Calculated properties

Fe3Cr2O6 (space group P-1) was studied in r²SCAN+U, where its volume equals 10 Å³ per atom.
Within r²SCAN, Pd2AuGaO5 (space group P2/m, No. 10) is found to have a volume of 13 Å³ per atom.
The (110) surface of UOs3B (space group Pm-3m) was studied in GGA-PBEsol, where its work function equals 4.5 eV.
The (100) surface of Be2GaAl5Si2N10 (space group P21) was studied in r²SCAN, where its surface energy equals 2.0 J/m².
LiMoAsS (space group P63mc, No. 186) was studied in r²SCAN+rVV10, where its density equals 5.45 g/cm³, its energy above competing phases equals 50 meV/atom and its cohesive energy equals 4.28 eV/atom.
GaSnTaS5 (space group P3m1, No. 156) was studied in r²SCAN+rVV10, where its density equals 5.33 g/cm³, its cohesive energy equals 4.56 eV/atom and its states at Fermi level equals 0.147 per eV per atom.
Cr3S4 (space group I41/amd, No. 141) (element: Cr) was studied in r²SCAN+U (U by linear response), where its band gap by r2SCAN+U, with its own U and no V equals 0.77 eV.
Ca2CuGe2As (space group R3m, No. 160) was studied in r²SCAN, where its bulk modulus equals 63 GPa.
Within r²SCAN, the (011) surface of YNi2 (space group Cmcm) (no spin) is found to have a work function of 3.4 eV.
Within HSE, Zr5P10O28F14 (space group C2/m, No. 12) is found to have a calculated band gap of 6.1 eV.
Mg5B2 (space group Cmmm, No. 65) was studied in r²SCAN, where its net moment equals 0.0 μB per atom.
FeV(BO3)2 (space group P21/c, No. 14) was studied in r²SCAN+U, where its density equals 4.14 g/cm³ and its energy above competing phases equals 2 meV/atom.
MgTa2O5 (space group Cmc21, No. 36) was studied in r²SCAN, where its energy of formation equals -2.9 eV per atom.
Within r²SCAN+rVV10, Au2VSb (space group I4/mcm, No. 140) is found to have a net moment of 0.0 μB per atom.
MnFe3 (space group Fm-3m, No. 225) was studied in r²SCAN, where its largest atomic moment equals 3.46 μB, its magnetisation equals 2.72 T, its size of the spin polarisation at Fermi level equals 69 % and its lead of parallel spins over the best other order equals 65 meV per magnetic atom.
Within HSE, TlBa2Hf2TaO9 (space group P-3m1) is found to have a calculated least direct gap of 3.75 eV.
Within r²SCAN+rVV10, Pd5Te4 (space group P-3m1) is found to have a net moment of 0.0 μB per atom.
Within r²SCAN, CrCoSi2 (space group P21) is found to have a volume of 11 Å³ per atom.
TaWO4(310) (space group I41md, No. 109) was studied in r²SCAN, where its surface energy equals 1.7 J/m².
SrAcFeReO6 (space group P4/mmm, No. 123) was studied in r²SCAN+U, where its volume equals 13 Å³ per atom.
Within r²SCAN+rVV10, ZrTaV2Se6 (space group P63, No. 173) is found to have a volume of 21 Å³ per atom.
Ru3Ir (space group P63/mmc, No. 194) was studied in r²SCAN, where its shear modulus equals 216 GPa and its Young's modulus equals 537 GPa.
CaGa2WTe6 (space group P-1, No. 2) was studied in r²SCAN, where its volume equals 33 Å³ per atom.
Within r²SCAN, K4LiSn2N3 (space group P31m, No. 157) is found to have a density of 3.59 g/cm³, an energy above competing phases of 271 meV/atom and a cohesive energy of 2.61 eV/atom.